Computed values

A neutral zinc vacancy in chalcopyrite zinc germanium diarsenide (32-atom cell, from the pure elements) was studied in PBEsol, where its formation energy E_f equals 1.9 eV. Within PBE, a neutral gallium vacancy in ordered Ga₀.₅Al₀.₅N in P3m1 (36-atom cell, from the pure elements) is found to have a formation energy E_f of 7.0 eV. Within MACE-MPA-0+D3(BJ) (machine-learned potential), a neutral O vacancy (3-fold site) in Hf3TiO8 in I-42m (24-atom cell, from the pure elements) is found to have a formation energy E_f of 5.4 eV. A neutral phosphorus vacancy (site 3 of 4) in TaWMo₄P₆ in Pmm2 (24-atom cell, from the pure elements) was studied in PBEsol, where its formation energy E_f equals 3.5 eV. Within SevenNet-l3i5 (machine-learned potential), a neutral oxygen vacancy (site 3 of 3) in silicon(IV) oxide in Ima2 (36-atom cell, O-rich) is found to have a formation energy E_f of 5.5 eV. Within PET-OMat-S (machine-learned potential), a neutral Sn vacancy in SiSn in F-43m (32-atom cell, Sn-rich) is found to have a formation energy E_f of 3.2 eV. Neutral sulfur on the selenium site (site 2 of 2) in ordered ZnS₀.₅Se₀.₅ in P3m1 (32-atom cell, from the pure elements) was studied in MACE-MPA-0+D3(BJ) (machine-learned potential), where its formation energy E_f equals -0.4 eV. Neutral interstitial copper in germanium in P4₃2₁2 (24-atom cell, from the pure elements) was studied in PBE, where its formation energy E_f equals 0.7 eV. Within PBE, neutral interstitial oxygen in TaTiSi₂ in R3̄m (28-atom cell, from the pure elements) (remark: doubtful: it includes the strain energy of another functional's geometry) is found to have a formation energy E_f of 0.1 eV. A neutral silicon vacancy (site 1 of 2) in ZrSi₅N₈ in I4̄ (28-atom cell, from the pure elements) was studied in TPSS (remark: doubtful: it includes the strain energy of another functional's geometry), where its formation energy E_f equals 7.4 eV. A neutral tellurium self-interstitial in sylvanite (AuAgTe₄) (24-atom cell, from the pure elements) was studied in SevenNet-l3i5 (machine-learned potential), where its formation energy E_f equals 0.9 eV. A neutral H interstitial in TaMo3S8 in P-6m2 (36-atom cell, from the pure elements) was studied in PBE+D3(BJ), where its formation energy E_f equals 1.3 eV. Neutral interstitial carbon in palladium in Fm3̄m (27-atom cell, from the pure elements) was studied in PBEsol, where its formation energy E_f equals 0.5 eV. Neutral interstitial lithium in CdCaO₂ in P4̄m2 (32-atom cell, from the pure elements) was studied in LDA (remark: doubtful: it includes the strain energy of another functional's geometry), where its formation energy E_f equals -1.6 eV. Within r2SCAN+rVV10, a neutral W vacancy (site 3 of 4) in W4Se7Te in P3m1 (36-atom cell, from the pure elements) is found to have a formation energy E_f of 5.1 eV. A neutral aluminum vacancy in In₂GaAlN₄ in P3m1 (32-atom cell, from the pure elements) was studied in PBE, where its formation energy E_f equals 7.9 eV. Within PBEsol, a neutral B interstitial in B2 NiAl in Pm-3m (32-atom cell, Al-rich) is found to have a formation energy E_f of 3.0 eV. A neutral hydrogen vacancy (site 1 of 2) in LiH₂N in C2 (32-atom cell, from the pure elements) was studied in revPBE, where its formation energy E_f equals 2.3 eV. A neutral Li interstitial in Gd2O3 in Ia-3 (40-atom cell, Gd-rich) was studied in PET-OMat-S+D3(BJ) (machine-learned potential), where its formation energy E_f equals -0.4 eV. A neutral chlorine vacancy in Mg₂CdPI₂Cl in P4/mmm (28-atom cell, from the pure elements) was studied in PBE, where its formation energy E_f equals 2.5 eV. Within PET-MAD-S 1.6 (machine-learned potential), a neutral carbon vacancy (next to 4 V and 2 Zr) in ZrVC₂ in P4/mmm (under +1.5% of biaxial strain in the (001) plane, 32-atom cell, from the pure elements) is found to have a formation energy E_f of -0.2 eV. Within r2SCAN+rVV10, neutral sulfur on the iron site in marcasite ferrous disulfide (24-atom cell, S-rich) (remark: doubtful: it includes the strain energy of another functional's geometry) is found to have a formation energy E_f of 4.3 eV. A neutral Li interstitial in Cd5ZnS3Se3 in P3m1 (48-atom cell, from the pure elements) was studied in r2SCAN+D4, where its formation energy E_f equals -0.2 eV. A neutral aluminum vacancy in ordered Ga₀.₇₅Al₀.₂₅As in R3m (32-atom cell, from the pure elements) was studied in PET-OMat-S (machine-learned potential), where its formation energy E_f equals 3.4 eV.